First-principles data

| Crystal | Symmetry | System | Functional | Remark | Result |
|---|---|---|---|---|---|
| gas-phase reaction iPr-dad → CH3CH(CH3)NCHCHNCHCH3 + CH3 | - | iPr-dad: 1,4-diisopropyl-1,4-diazabutadiene | a collision-limit estimate on ωB97M(2)//PBE0-D3(BJ) with Lindemann falloff | not checked against measurements | log10(k_max / s⁻¹) at 300 °C in 100 Pa N2, with k_max an upper bound on the rate constant -8.1 |
| Al(CH3)2Cl* → Al(CH3)2* + Cl* on Al-terminated θ-CuAl2(001) with 21.9 Cu/nm² preadsorbed | - | cell cross-section 1.46 nm^2 | r2SCAN+rVV10//rev-vdW-DF2 | the same calculation in rev-vdW-DF2 missed its lab check on clean surfaces' barriers; the surface itself rearranges; the layer rearranges into a lower form than its reference; an adsorbed state may be short-lived; it may split as it lands; the layer has a lower arrangement that the search missed; the barrier may be too high, as the path starts above the reactants' lowest state; counts from the reactant's rearranged layer; the top may be too high, as its layer is in a higher form than the reactant's; the layer is metastable | barrier height from the adsorbed reactant to the transition state 0.48 eV |
| bare C54-TiSi2(001) | - | C atom (bonded to 2 O and C, and to Si of the surface) of intact adsorbed acetic acid, coverage 0.64 per nm² | RPBE ΔSCF on r2SCAN+rVV10 geometries | not checked against measurements; the thin slab distorts; the surface is metastable, as it has a lower form | C 1s XPS chemical shift vs. C bonded to 2 O and C in AcOH vapor with the adsorbate-free substrate's work function added -4.13 eV |
| zinc-blende InP | F-43m | Er on In's site, neutral | DFT-HSE06 | - | Er–P interatomic distance (4 closest P neighbours) 2.66 Å; radial force constant kr between Er and each of its 4 nearest P neighbours 6.6 eV/Å² |
| SiOCH, modeled as methylated amorphous SiO2 with 2.8 Si-CH3 and 1.4 OH per nm² | - | reaction O-H* + Zr(NMe2)4 → O-Zr(NMe2)3* + HNMe2 (Zr(NMe2)4 = tetrakis(dimethylamido)zirconium), 1.45 nm² periodic slab, gas held at 10 Pa | transition-state theory on HSE06-D3(BJ)//r2SCAN+rVV10 | r2SCAN+rVV10 missed its lab check on sticking probabilities; an upper limit; no saddle was found; one patch of a glass that a learned potential made; the slab may have a lower form | log10 of net reaction events per site per second at 150 °C, disregarding competing reactions 4.2; log10 of net reaction events per site per second at 250 °C, disregarding competing reactions 4.1; log10 of net reaction events per site per second at 350 °C, disregarding competing reactions 4.1; log10 of net reaction events per site per second at 450 °C, disregarding competing reactions 4.1 |
| rock-salt Zn0.67Mg0.33O with 4.17% of the cations replaced by Na and 2.08% of the O atoms removed for charge neutrality | - | unstressed, disorder represented by a single Zn30Mg16Na2O47 quasirandom cell | r2SCAN+rVV10 | not checked against measurements | lattice constant a 4.244 Å |
| adsorbate-free Pt (111) facet | - | Cl atom (bonded to 3 Pt of the surface) of reacted SiMe3Cl (split into C3H9Si (on Pt) and Cl (on Pt)), 0.94 nm⁻² coverage | PBEsol ΔSCF on r2SCAN+rVV10 geometries | not checked against measurements; other products may be lower | core-level Cl 2p3/2 binding-energy shift (relative to Cl bonded to Si in gaseous SiMe3Cl, after adding the adsorbate-free surface's work function) -0.92 eV |
| interstitial oxygen in amorphous indium gallium oxide (In:Ga = 1:2) | - | Fermi level at the CBM, chemical potential set by ½O2, site forming a peroxide-type O–O dimer in the 0 charge state, with Ga neighbors at 1.90 and 2.05 Å from one atom and 1.97 and 2.01 Å from the other | HISS | a learned potential made the glass; not checked against measurements, and a related check on crystals missed; one site in one model; includes a lasting rearrangement of the glass | E^f (q = 0) 1.30 eV |
| the reaction CH2C(O)O* → CHC(O)O* + H* on Ir(211) | - | - | RPBE//rev-vdW-DF2 | - | barrier height from the adsorbed reactant to the transition state 0.35 eV |
| wurtzite-type AlN with antimony substituted on 8.33% of the cation sites | - | zero stress, one Al44Sb4N48 special quasirandom structure (SQS), single-domain | r2SCAN+rVV10 | - | clamped-ion e33 -0.52 C m⁻²; relaxed-ion minus clamped-ion piezoelectric constant e33 1.33 C m⁻²; frozen-ion elastic constant C33 423 GPa |
| fluorinated beta-Ga2O3(010), 11.6 F/nm² | - | reaction Ga* + F* + HCl(g) → GaCl* + HF(g) at a top Ga atom (originally bonded to 3 F and 2 O), 1.37 nm^2 surface supercell | RPBE//r2SCAN+rVV10 | not checked against measurements; the surface is metastable, as it has a lower form | reaction energy of the ligand's uptake -0.22 eV |
| a-SiCN:H (39 at.% H, Si36N22C28H54) | - | reaction Si-C + H2S → Si-SH + H-C of one molecule with one Si-C bond, single typical site: bond length 1.9 Å, Si under attack with 1 N and 3 C neighbors, departing C with 1 H and 3 Si neighbors and angles to the bond of 104°, 110° and 121° | PBE0-D3(BJ) on r2SCAN+rVV10 geometries | not checked against measurements; the glass is a bond-switching model | ΔE(free molecule + empty glass → pre-reaction complex) 0.74 eV |
| the reaction Mo(NH3)(CO)2* → Mo(NH2)(CO)2* + H* on Mo/N-terminated β-Mo2N(001) | - | - | harmonic transition-state theory on r2SCAN+rVV10//rev-vdW-DF2 | the same calculation in rev-vdW-DF2 missed its lab check on barriers; the surface itself rearranges | log₁₀ of the forward rate constant kf (s⁻¹) at 200 °C 1.1; log₁₀ of the forward rate constant kf (s⁻¹) at 300 °C 2.8; log₁₀ of the forward rate constant kf (s⁻¹) at 400 °C 4.1; log₁₀(k_−1/s⁻¹), reverse step, per site with θ = 1 for each reacting adsorbate, T = 300 °C -2.6 |
| CHF3 on 1L h-BN, free-standing | - | coverage 0.74 × 10¹⁴ cm⁻², molecular state | ωB97M-V//r2SCAN+rVV10 | not checked against measurements | binding energy to the surface (negative if bound) -0.22 eV |
| CNH2* → NH2* + C* on Si-terminated Mo3Si(110) | - | - | RPBE//rev-vdW-DF2 | - | barrier height from the adsorbed reactant to the transition state 1.13 eV |
| YMgZn | P-62m | structure optimized with r2SCAN | r2SCAN + Boltzmann transport with a constant mean free path | this method missed its lab check; so anisotropic that a polycrystal's value can lie far from the mean | ordinary Hall effect (OHE) coefficient in a weak a-axis magnetic field at 295 K (negative for electrons) 0.766 ×10⁻¹⁰ m³/C; low-field ordinary Hall coefficient RH at 295 K for B ∥ c 11.3 ×10⁻¹⁰ m³/C; orientation-averaged normal Hall coefficient at 295 K (low field, negative for n-type conduction) 4.29 ×10⁻¹⁰ m³/C |
| Σ51 (772)[1-10] symmetric tilt grain boundary in bcc Nb | - | - | DFT-r2SCAN | - | nearest-neighbour Nb–Nb spacing (minimum) 2.49 Å |
| the reaction CH3NH* → CH3* + NH* on Al-terminated RuAl(100) | - | - | RPBE//rev-vdW-DF2 | not checked against measurements | ΔE_rxn (species adsorbed separately) 0.06 eV |
| a-In–Ga–Zn–O with cation ratio In:Ga:Zn = 2:1:3 | - | O atom (bonded to 2 In and 2 Zn; 3.27 Å from the defect) at an O vacancy holding two H (charge +2; as one H on metal and a hydroxyl; the missing O was bonded to 1 In and 2 Zn; nearest metals Zn at 1.9 Å, In at 2.2 Å, Zn at 2.4 Å, In at 3.1 Å and Zn at 3.6 Å) | HSE06 on r2SCAN geometries | such values missed their lab check; a learned potential made the glass | ¹⁷O QCC (C_Q) 2.15 MHz |
| adlayer of dmpd on Ru(10-15) | - | 1.35 nm² cell, dmpd: 2,4-dimethylpentadienyl | rev-vdW-DF2 | - | work function at an adsorbate density of 0.7 nm⁻² 4.31 eV; mean Bader charge per adsorbate at 0.7 per nm² -0.47 e; work function at an adsorbate density of 1.5 nm⁻² 3.87 eV; mean Bader charge per adsorbate at 1.5 per nm² -0.53 e; work function at an adsorbate density of 2.2 nm⁻² 3.60 eV; mean Bader charge per adsorbate at 2.2 per nm² -0.53 e |
| Si dangling bond with mixed back-bonding (two C, one N) near nitrided-SiO2-covered 4H-SiC(11-20) | - | 0.6 Å into the 4H-SiC from interface 2, total charge 0, reaction: Si• + H2 → Si-H + H | RPBE | one path at one site in one model; the same calculation in HSE06 missed its lab check | formation energy of the initial state from the neutral dangling bond and gas-phase H2 0.72 eV; reaction energy referenced to isolated reactants, with the products fully separated 0.87 eV |
| gas-phase dissociation AsCl2(NHtBu) → AsCl(NHtBu) + Cl | - | - | PBE0-D3(BJ)//ωB97X-D3(BJ) | not checked against measurements | bond dissociation energy at 0 K 3.33 eV |
| β-Ga2O3 (C2/m) with substitutional Tl_Ga at a concentration of 1.6×10²¹ cm⁻³ (4.17% of Ga sites) | - | periodically repeated neutral dopants, site with 6 O neighbors and point symmetry m, r2SCAN lattice constants of the pristine host, no SOC | LAK on r2SCAN geometries | not checked against measurements | cell volume times rms matrix element of the dopant potential between conduction states separated by 0.67 Å⁻¹ and lying 1.21 eV from the band edge 130 eV Å³ |
| amorphous SiOCN with 11% H (modelled as Si40O40N18C10H14) | - | one Cl2 molecule, at one cell's lowest site, centred 2.32 Å from the nearest atom of the undisturbed glass, closest contact Cl to H 2.40 Å | r2SCAN on r2SCAN+rVV10 geometries | not checked against measurements; the glass is a bond-switching model; for the intact gas, which may also react with the glass | E(host + dissolved gas) − E(host) − E(free gas) 0.01 eV |
| pair of neutral Si and Ga atoms in vacuum | - | lowest electronic state found, classical scattering, repulsive part of the potential, vs. center-of-mass energy | scalar-relativistic ωB97M-V | not checked against measurements | diffusion cross section at 100 eV 3.07 Å²; diffusion cross section at 300 eV 1.80 Å²; diffusion cross section at 1000 eV 0.921 Å²; diffusion cross section at 3000 eV 0.426 Å² |
| gaseous RuCl3 | - | - | ωB97X-D3(BJ) | - | dipole moment 0.70 D |
| a-In–Ga–Zn–O with cation ratio In:Ga:Zn = 1:1:2 | - | In atom (neighbours O at 2.14, 2.22, 2.27, 2.37 and 2.45 Å; H at 1.81 Å; nearest metal Zn at 3.09 Å; 1.81 Å from the defect) at an O vacancy holding one H (charge -1; as H on metal; the missing O was bonded to 2 In and 2 Zn; nearest metals Zn at 1.6 Å, In at 1.9 Å, Zn at 2.3 Å, In at 2.8 Å and Zn at 3.5 Å) | LAK ΔSCF on r2SCAN geometries | not checked against measurements; a learned potential made the glass; metals trap two of the electrons, and in HSE06 such forms are almost never as stable as charge +1; without the cell's charged background, about 0.2 eV higher per unit of positive charge | XPS chemical shift ΔEb of the In 3d level relative to its mean in the defect-free film 0.19 eV |
| ZrCl4 on the clean bixbyite In2O3(111) surface | - | coverage 0.56 × 10¹⁴ cm⁻², molecular state | rev-vdW-DF2//r2SCAN+rVV10 | not checked against measurements; partly dissociated, with a bond stretched by over 18%; at best metastable, as a reacted form is lower in r2SCAN+rVV10 | binding energy to the surface (negative if bound) -2.38 eV |
| 3-atom Cu cluster on bare β-Si3N4(0001) | - | most stable structure located, not reacted with the substrate | DFT-PBEsol | the same calculation in r2SCAN+rVV10 missed its lab check; the surface is metastable, as it has a lower form | Eb = [n E_adatom/slab − E_cluster/slab − (n − 1) E_slab]/n 0.09 eV; energy cost of splitting off one atom as an isolated adatom 0.05 eV; formation energy per atom with respect to bulk metal 0.38 eV; cluster binding energy per atom with respect to atoms in vacuum (> 0 if bound) 3.70 eV |
| pair of neutral Y and Zr atoms in vacuum | - | lowest electronic state found, unrestricted calculation | scalar-relativistic PBE0 | unlike r2SCAN's | number of spin-up minus spin-down electrons with the atoms 1.6 Å apart 1; number of spin-up minus spin-down electrons with the atoms 2.4 Å apart 1 |
| 4H-SiC | P6_3mc | F atom occupying a C lattice site, 4H polytype, charge +2, spin 1/2, on the quasi-cubic site of C, about Cs symmetry, nucleus: Si with 4 C at 1.88 to 1.89 Å, 3.14 Å from the atom with the most spin | DFT-HSE06 | this charge is never the stable one | net unpaired spin inside the atomic Voronoi polyhedron 0.018 electrons; Ns↑ − Ns↓ in the atom's PAW sphere 0.011 electrons; p-orbital spin population in the atom's PAW sphere 0.002 electrons; integrated d spin density inside the atomic PAW sphere 0.001 electrons |
| perovskite SrTiO3 with 1 La for Sr and 1 Al for Ti in 4 formula units | - | lowest arrangement found, (110) film clamped to the lattice of SrRuO3, space group P1, pseudocubic axes a ≤ b, single domain at 0 K and fixed strain | r2SCAN+rVV10 with PBEsol's Born charges and ε∞ | this method missed its lab check; a very soft mode makes the permittivity uncertain normal to the film; functionals disagree on how polar it is; for one orientation of the dopants; the cell is polar, so this may be a frozen ferroelectric's response; its symmetry isn't settled; omits the quantum motion that keeps real SrTiO3 non-polar | isotropic average of the static dielectric tensor 336; zero-frequency dielectric constant for E ⊥ film plane 309; static dielectric constant along a 770; b-axis static dielectric constant 163; static permittivity εc 80.0 |